Computed values

In the lab, unstrained SiO2 (amorphous) shows a static permittivity of 3.9 (298 K). GGA-PBEsol predicts that stishovite (SiO$_2$) (No. 136) (+1.5% uniaxial strain along [100]) has a static dielectric constant ε$_0$ of 11. r²SCAN gives Al$_2$PAs (No. 31) (remark: doubtful) a hole conductivity effective mass (directional harmonic mean) of 0.456 m_0. Measurements on unstrained GeO2 (rutile, P42/mnm) find a band gap of 4.68 eV. HSE gives GeO$_2$ (No. 136) (on the lattice of TiO2) a calculated minimum direct band gap of 2.110 eV. r2SCAN+rVV10 gives Nb$_3$Hf$_4$ (No. 44) (remark: doubtful: it includes the strain energy of another functional's geometry) a heat of formation of 0.2 eV/atom. r²SCAN predicts that ScGe2SbTe5 (P3m1) has a hole conductivity effective mass (directional harmonic mean) of 0.082 m_0. In the lab, unstrained CdSe (α, P63mc) shows a band gap of 1.74 eV (298 K). WC predicts that wurtzite CdSe (P63mc) (+2% uniaxial strain along [0001]) has a calculated energy band gap of 0.4 eV. GGA-PBE predicts that Sr2PbSnO6 (Fm-3m) has a cell volume per atom of 15 Å^3/atom. DFT-LDA gives SbTaP2I2 (P-6m2) (at 0.5 GPa) a density of states within about 0.2 eV of the Fermi energy of 0.418 states/eV per atom. GGA-PBE gives SnHgSTe (No. 123) (at 1.5 GPa) a cell volume per atom of 27 Å^3/atom. r²SCAN predicts that TiZrLaKO$_6$ (No. 82) (+1.5% biaxial strain in the (001) plane) has an a of 5.706 Å, a unit cell dimension c of 8.069 Å, a volumetric mass density of 5.221 g/cm³, an average distance from each atom to its closest neighbor of 2.116 Å, a shortest O–neighbor distance in the first coordination shell of 1.957 Å and a longest O bond length in the first coordination shell of 2.114 Å. PET-OMAD-S (machine-learned potential) gives Ga$_2$InAs$_3$ (No. 119) (-1.2% biaxial strain in the (001) plane) a cell volume per atom of 24 Å^3/atom. GGA-PBE predicts that AlGaCuFe (No. 99) (at 8 GPa) has a density of states within about 0.2 eV of the Fermi energy of 0.426 states/eV per atom and an avg. Fermi velocity v$_F$ of 4.480 10⁵ m/s. GGA-PBEsol predicts that In2TaVO8 (Amm2) has a longest Ta bond length in the first coordination shell of 1.898 Å. PET-MAD-S 1.6 (machine-learned potential) predicts that ZrHfC$_2$ (No. 166) has a frequency of the lowest Γ-point optical mode (negative values denote imaginary frequencies) of 137.7 cm⁻¹. PET-OMat-S (machine-learned potential) gives Ag4CuInSn2 (Pm) (-3% biaxial strain in the (010) plane) a cell volume per atom of 20 Å^3/atom. Stillinger-Weber (force field) predicts that Zn$_5$Se$_2$Te$_3$ (No. 119) has an elastic tensor component C$_{44}$ of 33.50 GPa, a polycrystalline Poisson's ratio ν (Hill average) of 0.318, a longitudinal acoustic velocity (polycrystalline average) of 4.445 km s⁻¹, a v$_t$ (polycrystal) of 2.295 km s⁻¹ and a Debye temperature derived from elastic moduli of 257.8 K. MACE-MPA-0 (machine-learned potential) gives ZnCaO$_2$ (No. 12) a cell volume per atom of 12 Å^3/atom. DFT-LDA predicts that TaNbTe5 (Pm) (remark: doubtful: it includes the strain energy of another functional's geometry) has a heat of formation of 0.0 eV/atom. GGA-PBE gives Cd2SSe (Pmn21) (remark: without LO-TO splitting) a highest optical phonon frequency at Γ of 262 cm⁻¹. r2SCAN+rVV10 gives SnBiF (P3m1) a calculated energy band gap of 0.0 eV. DFT-LDA gives ZrHfN$_2$ (No. 187) (+2.25% biaxial strain in the (10-10) plane) (remark: doubtful) an avg. Fermi velocity v$_F$ of 4.717 10⁵ m/s. DFT-LDA gives PtHfS$_2$Se$_2$ (No. 6) a hole conductivity effective mass (directional harmonic mean) of 0.610 m_0. GGA-PBEsol gives ScMg$_2$SbO$_2$ (No. 139) (at 4 GPa) a calculated energy band gap of 0.0 eV. TPSS gives RuNdO$_3$ (No. 221) a density of states within about 0.2 eV of the Fermi energy of 1.489 states/eV per atom, a spin polarization around the Fermi energy of 88.55 % and a maximum local spin moment of 3.069 Bohr magnetons.